Computed values

We ran DFT (PBEsol) on Co2AgAu (space group P-6m2) (uniaxial [1-100] strain of +2.25%, laterally clamped) and found that its average DOS within approximately ±0.2 eV of the Fermi level is 1.234 states/eV per atom, its spin polarization near the Fermi level is -74.83 %, its highest spin magnetic moment among all atomic sites is 1.878 μ_B, its elastic strain energy is 5.475 meV per atom and its uniaxial stress (tension positive) is 5.386 GPa.
We ran DFT (PBEsol) on ZrTaSiGe (space group Pmmm) (at 12 GPa) and found that its average DOS within approximately ±0.2 eV of the Fermi level is 0.428 states/eV per atom.
When BePbAs2 (space group R3m) is calculated with DFT-LDA, the average DOS within approximately ±0.2 eV of the Fermi level is 0.112 states/eV per atom.
When Nb2W5 (space group C2/m) (uniaxial strain ∥ [100]: -1%) is calculated with DFT (PBEsol), the average DOS within approximately ±0.2 eV of the Fermi level is 0.420 states/eV per atom, the elastic strain energy is 1.611 meV per atom and the uniaxial stress (tension positive) is -3.211 GPa.